We ran r2SCAN meta-GGA on orthorhombic perovskite ErAlO₃ (remark: 4f moments left out) and found that its magnetization M is 0.00 μ_B/atom.

When orthorhombic CsCu₂Cl₃ (space group Cmcm, #63) is calculated with r2SCAN meta-GGA, the magnetization M is 0.00 μ_B/atom.

We ran r2SCAN meta-GGA on AuSbI3Br (space group P21) and found that its magnetization M is 0.00 μ_B/atom.

We ran DFT (PBE) on tetragonal LaSBr (space group P4/nmm, #129) and found that its magnetization M is 0.00 μ_B/atom.

When K2Ga2Sb2O7 (space group P-3m1) is calculated with r²SCAN+rVV10, the magnetization M is 0.00 μ_B/atom.

When tetragonal Ba₄HgBi₂ (space group I4/mcm, #140) is calculated with r²SCAN+rVV10, the magnetization M is 0.17 μ_B/atom.

We ran r2SCAN meta-GGA on orthorhombic LaSbS₃ (space group Pna2₁, #33) and found that its magnetization M is 0.00 μ_B/atom.

When K3InSbAs (space group Pmc21) is calculated with r2SCAN meta-GGA, the magnetization M is 0.00 μ_B/atom.

When tetragonal ZnSnTe₅ (space group I4̄, #82) is calculated with r²SCAN+rVV10, the magnetization M is 0.00 μ_B/atom.

When monoclinic K₂SiTe₃ (space group C2/m, #12) is calculated with r²SCAN+rVV10, the magnetization M is 0.00 μ_B/atom.

When rhombohedral LiMnAs (space group R3̄m, #166) is calculated with r2SCAN meta-GGA, the magnetization M is 0.00 μ_B/atom.

We ran r²SCAN+rVV10 on monoclinic MnSbS₂Br (space group C2/m, #12) and found that its magnetization M is 0.00 μ_B/atom.

When rhombohedral LiCuNb₂O₆ (space group R3, #146) is calculated with r²SCAN+rVV10, the magnetization M is 0.00 μ_B/atom.

We ran rev-vdW-DF2 on monoclinic Ti₃Sn₄Ge₂F₂₄ (space group P2₁/c, #14) and found that its magnetization M is 0.00 μ_B/atom.

We ran HSE06 hybrid DFT on tetragonal Li₅Al₃Si₂P₂ (space group I4̄m2, #119) and found that its magnetization M is 0.00 μ_B/atom.

When tetragonal Zr₂TiIn (space group P4/mmm, #123) is calculated with DFT (PBE), the magnetization M is 0.00 μ_B/atom.

When hexagonal CsHgSb (space group P6₃/mmc, #194) is calculated with optB86b-vdW, the magnetization M is 0.00 μ_B/atom.

When hexagonal ZrRhGe (space group P6̄2m, #189) is calculated with r2SCAN meta-GGA, the magnetization M is 0.00 μ_B/atom.

When trigonal PdTe₅ (space group P3̄m1, #164) is calculated with r2SCAN meta-GGA, the magnetization M is 0.00 μ_B/atom.

We ran r2SCAN meta-GGA on MgGeTeO6 (space group P312) and found that its magnetization M is 0.00 μ_B/atom.

We ran r2SCAN meta-GGA on orthorhombic Nb₂Be₂Si (space group Fdd2, #43) and found that its magnetization M is 0.00 μ_B/atom.

When orthorhombic GeSe is calculated with optB86b-vdW, the magnetization M is 0.00 μ_B/atom.

We ran r2SCAN meta-GGA on Cs2LuF5 (space group Cm) and found that its magnetization M is 0.00 μ_B/atom.

When ScAlGe (space group I4/mmm) is calculated with r2SCAN meta-GGA, the magnetization M is 0.00 μ_B/atom.

When rhombohedral TlSbTe₂ (space group R3̄m, #166) is calculated with r²SCAN+rVV10, the magnetization M is 0.00 μ_B/atom.

We ran r2SCAN meta-GGA on orthorhombic TaH₂ (space group Pnma, #62) and found that its magnetization M is 0.00 μ_B/atom.

We ran r2SCAN meta-GGA on tetragonal Ba₆CdSn₃Nb₂O₁₈ (space group I4mm, #107) and found that its magnetization M is 0.00 μ_B/atom.

When monoclinic AgSb₂S₃Br (space group P2₁/m, #11) is calculated with r2SCAN meta-GGA, the magnetization M is 0.00 μ_B/atom.

We ran r2SCAN meta-GGA on tetragonal RuSn₂ (space group I4/mcm, #140) and found that its magnetization M is 0.00 μ_B/atom.

When rhombohedral In₃AsSe₂S (space group R3m, #160) is calculated with HSE06+D3, the magnetization M is 0.00 μ_B/atom.

When monoclinic BaHg₂O₂ (space group C2/m, #12) is calculated with r2SCAN meta-GGA, the magnetization M is 0.00 μ_B/atom.

We ran r²SCAN+rVV10 on monoclinic NaCuO₂ (space group C2/m, #12) and found that its magnetization M is 0.00 μ_B/atom.